Task: estimate the r2SCAN result for monoclinic Nb3WMo6(0 1 0) surface in No. 11 (t_film = 8.9 Å).
Answer: calculated E_gap 0.00 eV

As measured, bulk Bi2O3 (α, monoclinic, P21/c) has a band gap of 2.85 eV.
Task: estimate the HISS result for the (010) surface of Bi2O3 in Pbcn (5.2 Å film).
Answer: calculated E_gap 4.49 eV